First-principles data

crystal	space group	system	functional	remark	surface energy [J/m2]
Lu2Te3 (lutetium(III) telluride)	R-3, rhombohedral	(11-20) face, 7.3 Å film	r²SCAN	-	0.5
ZrAg2In	P4mm	(110) surface, 6.8 Å film	DFT-LDA	doubtful: it includes the strain energy of another functional's geometry	1.4
lithium thallium zinc selenide (LiTlZnSe2)	C2/m, monoclinic	(010) face, 8.3 Å film	r²SCAN+SOC	doubtful: it includes the strain energy of another functional's geometry	0.3
(110) intermetallic ZrNb2Mo surface	P4/mmm, tetragonal	6.8 Å film	MACE-MPA-0 (machine-learned potential)	-	2.0
Rb2NiBr5	I4mm	(100) surface, 18.6 Å film	GGA-PBEsol	-	0.1
lithium barium silver phosphide (LiBa2AgP2)	P-6m2, hexagonal	(11-20) face, 4.4 Å film	r²SCAN+D3(BJ)-ATM+SOC	doubtful: it includes the strain energy of another functional's geometry	0.7
(010) MnP-type nickel germanide surface	-	6.9 Å film	DFT-LDA	doubtful: it includes the strain energy of another functional's geometry	1.8
BeCd3S2Te2	R3m	(11-20) surface, 10.5 Å film	r²SCAN+D4	doubtful: it includes the strain energy of another functional's geometry	0.4